Simulation summary

In4C4PH12ClF12 (F-43m) was studied in HSEsol, where its magnetization M equals 0.00 Bohr magnetons per atom. YScMnNiIr (P4/nmm) was studied in r2SCAN meta-GGA (remark: the magnetic order is undecided), where its magnetization M equals 0.92 Bohr magnetons per atom. Ti2Fe3Al (R-3m) was studied in GGA-PBEsol, where its magnetization M equals 0.54 Bohr magnetons per atom. ZrNbWN5 (Pbca) was studied in r2SCAN meta-GGA, where its magnetization M equals 0.00 Bohr magnetons per atom.